{"formula": "MnCo₃PbGa₃", "sg": "R3, no. 146", "case": "(0001) plane strained biaxially by +2%, remaining dimensions unchanged", "xc": "DFT (PBEsol)", "largest atomic spin magnetic moment [μ_B]": 3.099, "energy relative to the unstrained structure [meV/atom]": 8.742, "⟨σ∥⟩ (tension positive) [GPa]": 4.814}
{"formula": "CdZnGa₄O₈", "sg": "F-43m, no. 216", "case": "under biaxial strain of -2.4% in the (110) plane", "xc": "GFN1-xTB (tight binding)", "average volume per atom [Å3/atom]": 11.6}
{"formula": "TiTaNbN3", "sg": "Imm2", "xc": "DFT (r2SCAN)", "d_max from Ti to its first coordination shell [Å]": 2.180}
{"formula": "Al₄As₃Sb", "sg": "Cm, no. 8", "case": "(010) plane strained biaxially by +1%, remaining dimensions unchanged", "xc": "HSE06@PBE", "calculated smallest valence-to-conduction band gap at the same k-point [eV]": 1.485}